When Eu2NiMnO6 (P21/c) is calculated with r2SCAN+U, the other spins edge below the valence band top is 0.62 eV and the other spins edge above the conduction band bottom is 2.60 eV.

We ran r2SCAN+rVV10 on C12H8Cl2CoN4 (Fdd2, no. 43) and found that its other spins edge below the valence band top is 0.22 eV and its other spins edge above the conduction band bottom is 0.20 eV.

When Tl2Ni(H2P2O7)2·2H2O (P-1, no. 2) is calculated with r2SCAN+U+rVV10, the other spins edge below the valence band top is 0.05 eV and the other spins edge above the conduction band bottom is 0.35 eV.

We ran r2SCAN+U on CeHfF7 (P2_1, no. 4) and found that its other spins edge below the valence band top is 4.33 eV and its other spins edge above the conduction band bottom is 0.84 eV.

We ran r2SCAN+U on KFeAlF6 (C2/c, no. 15) and found that its other spins edge below the valence band top is 1.90 eV and its other spins edge above the conduction band bottom is 0.26 eV.

We ran r2SCAN+rVV10 on KCdUTe3 (P2_1/m, no. 11) and found that its other spins edge below the valence band top is 1.54 eV and its other spins edge above the conduction band bottom is 0.31 eV.

We ran r2SCAN+U+rVV10 on KPbMnCl6 (C2/c) and found that its other spins edge below the valence band top is 0.20 eV and its other spins edge above the conduction band bottom is 2.65 eV.

When Ba2CaCr2F14 (P2/c, no. 13) is calculated with r2SCAN+U, the other spins edge below the valence band top is 0.29 eV and the other spins edge above the conduction band bottom is 1.48 eV.

We ran r2SCAN+U on Cs2NaCoF6 (C2/m, no. 12) and found that its other spins edge below the valence band top is 0.03 eV and its other spins edge above the conduction band bottom is 4.69 eV.

When V2O3F (C2) is calculated with r2SCAN+U, the other spins edge below the valence band top is 1.81 eV and the other spins edge above the conduction band bottom is 1.23 eV.

When Mg2NiTa2O8 (C2/c, no. 15) is calculated with r2SCAN+U, the other spins edge below the valence band top is 0.38 eV and the other spins edge above the conduction band bottom is 0.61 eV.

We ran DFT (r2SCAN) on AgAu2F8 (P2_1/c, no. 14) and found that its other spins edge below the valence band top is 0.16 eV and its other spins edge above the conduction band bottom is 1.77 eV.

When ScVO3 (R-3, no. 148) is calculated with r2SCAN+U, the other spins edge below the valence band top is 2.41 eV and the other spins edge above the conduction band bottom is 0.97 eV.

When Rb2InPuCl6 (P2_1/c, no. 14) is calculated with r2SCAN+U, the other spins edge below the valence band top is 0.36 eV and the other spins edge above the conduction band bottom is 1.63 eV.

When α-BaV2(P2O7)2 is calculated with r2SCAN+U, the other spins edge below the valence band top is 0.22 eV and the other spins edge above the conduction band bottom is 0.01 eV.

We ran DFT (r2SCAN) on Ca2PaPuO8 (Cmmm, no. 65) and found that its other spins edge below the valence band top is 0.01 eV and its other spins edge above the conduction band bottom is 0.10 eV.

We ran r2SCAN+rVV10 on Dy12C6I17 (C2/c, no. 15) and found that its other spins edge below the valence band top is 0.48 eV and its other spins edge above the conduction band bottom is 0.41 eV.

When MoO2 (Fm-3m, no. 225) is calculated with r2SCAN+U, the other spins edge below the valence band top is 0.72 eV and the other spins edge above the conduction band bottom is 0.28 eV.

We ran r2SCAN+U on Ac4MgCr3O12 (P-1, no. 2) and found that its other spins edge below the valence band top is 0.10 eV and its other spins edge above the conduction band bottom is 1.50 eV.

When SrV2(P2O7)2 (P-1, no. 2) is calculated with r2SCAN+U, the other spins edge below the valence band top is 1.96 eV and the other spins edge above the conduction band bottom is 1.25 eV.

We ran r2SCAN+U on InVF6 (P-31c, no. 163) and found that its other spins edge below the valence band top is 3.35 eV and its other spins edge above the conduction band bottom is 1.22 eV.

We ran r2SCAN+U on CrZrTiO6 (P4_2nm, no. 102) and found that its other spins edge below the valence band top is 0.16 eV and its other spins edge above the conduction band bottom is 1.71 eV.

When KPu(SO4)2 (P-1, no. 2) is calculated with r2SCAN+U, the other spins edge below the valence band top is 2.02 eV and the other spins edge above the conduction band bottom is 1.65 eV.

When RbNpF6 (R-3, no. 148) is calculated with r2SCAN+U, the other spins edge below the valence band top is 2.04 eV and the other spins edge above the conduction band bottom is 0.50 eV.

When Fr2KCeF6 (Fm-3m, no. 225) is calculated with r2SCAN+U, the other spins edge below the valence band top is 4.74 eV and the other spins edge above the conduction band bottom is 0.02 eV.

We ran DFT (r2SCAN) on Li7NpS6 (R3, no. 146) and found that its other spins edge below the valence band top is 0.51 eV and its other spins edge above the conduction band bottom is 0.92 eV.

We ran DFT (r2SCAN) on BiMnPa2O8 (I-4, no. 82) and found that its other spins edge below the valence band top is 0.59 eV and its other spins edge above the conduction band bottom is 1.56 eV.

We ran DFT (r2SCAN) on LaCeO2Se (P3m1) and found that its other spins edge below the valence band top is 2.00 eV and its other spins edge above the conduction band bottom is 0.25 eV.

When Na3MnNp2Se6 (C2/m, no. 12) is calculated with r2SCAN+rVV10, the other spins edge below the valence band top is 1.28 eV and the other spins edge above the conduction band bottom is 0.81 eV.

When hexagonal TlNiF3 (P6_3/mmc, no. 194) is calculated with r2SCAN+U, the other spins edge below the valence band top is 0.03 eV and the other spins edge above the conduction band bottom is 0.04 eV.

We ran r2SCAN+U on BaSrVF6 (P-31c, no. 163) and found that its other spins edge below the valence band top is 5.08 eV and its other spins edge above the conduction band bottom is 0.17 eV.

When BaMg30MnO32 (P4/mmm, no. 123) is calculated with r2SCAN+U, the other spins edge below the valence band top is 1.67 eV and the other spins edge above the conduction band bottom is 0.06 eV.